Calculated properties

Formula	Case	Theory	Result
[RuO<sub>2</sub>(C<sub>6</sub>H<sub>6</sub>O<sub>7</sub>)(H<sub>2</sub>O)] species in an aqueous medium	trigonal bipyramidal, triplet, ligand bound by 1 alcohol O and 1 carboxyl O, protonated at carboxyl O ×2; ligand, in any protonation state: citrate	B3LYP-D4/C-PCM with no outer waters	O-H bond length of the most positive H 0.975 Å; zero-point energy 426.3 kJ/mol; coordination number of Ru 5
aqueous species Co(C<sub>2</sub>H<sub>7</sub>O<sub>7</sub>P<sub>2</sub>)(H<sub>2</sub>O)<sub>4</sub>²⁺	octahedral, singlet, ligand bound by 2 phosphoryl O, protonated at alcohol O and phosphoryl O ×3; ligand, in any protonation state: 1-hydroxyethane-1,1-diphosphonate	B3LYP-D4/C-PCM with no outer waters	O-H bond length of the most positive H 0.976 Å; zero-point energy 592.4 kJ/mol; coordination number of Co 6
aqueous [TeOCl(OH)<sub>2</sub>(H<sub>2</sub>O)]⁻ ion	distorted square pyramidal, S = 0	B3LYP-D4/C-PCM with no outer waters	O-H bond length of the most positive H 0.971 Å; zero-point energy 137.1 kJ/mol; coordination number of Te 5
[Hf(C<sub>7</sub>H<sub>4</sub>O<sub>3</sub>)(OH)<sub>2</sub>(H<sub>2</sub>O)<sub>3</sub>] species in an aqueous medium	distorted capped trigonal prismatic, singlet, ligand bound by 1 carboxyl O and 1 phenolic O; ligand, in any protonation state: salicylate	B3LYP-D4/C-PCM with no outer waters	O-H bond length of the most positive H 0.971 Å; zero-point energy 512.8 kJ/mol; coordination number of Hf 7
aqueous species Ti(C<sub>6</sub>H<sub>4</sub>O<sub>2</sub>)(H<sub>2</sub>O)<sub>4</sub>⁺	octahedral, doublet, ligand bound by 2 phenolic O; ligand, in any protonation state: catecholate	B3LYP-D4/C-PCM with no outer waters	O-H bond length of the most positive H 0.971 Å; zero-point energy 486.2 kJ/mol; coordination number of Ti 6
aqueous species Mo(C<sub>2</sub>H<sub>4</sub>NO<sub>2</sub>)(H<sub>2</sub>O)<sub>4</sub>²⁺	octahedral, quartet, ligand bound by 1 amine N and 1 carboxyl O; ligand, in any protonation state: glycinate	B3LYP-D4/C-PCM with no outer waters	O-H bond length of the most positive H 0.973 Å; zero-point energy 445.5 kJ/mol; coordination number of Mo 6